Calculated properties

r2SCAN predicts that Ca₆Ni₂Cu (Immm) has an interband ε2 (0.5 eV) of 70, an interband ε2 (0.75 eV) of 57, an interband ε2 (1 eV) of 28, an interband ε2 (1.25 eV) of 20, an interband ε2 (1.5 eV) of 17 and an interband ε2 (2 eV) of 9.8. r2SCAN gives SrCu6P2 (P4/mmm) an interband ε2 (0.5 eV) of 6.6, an interband ε2 (0.75 eV) of 8.5, an interband ε2 (1 eV) of 14, an interband ε2 (1.25 eV) of 23, an interband ε2 (1.5 eV) of 18 and an interband ε2 (2 eV) of 12. r2SCAN gives Li2BaZn2Si2 (R-3m) an interband ε2 (3 eV) of 15 and an interband ε2 (5 eV) of 7.9. r2SCAN predicts that YMgCuIn (F4̄3m) has an interband ε2 (3 eV) of 19 and an interband ε2 (5 eV) of 7.5.